Computed values

Formula  Space group  Functional  Crystal density [g/cm³]  Energy above the convex hull of competing phases [meV/atom]  Cohesive energy E$_c$ [eV atom⁻¹]  Total DOS at the Fermi energy [per eV per atom]
rhombohedral Na1 O2 Zr2  R$\bar{3}$m  DFT-r2SCAN  5.32  138  5.81  0.51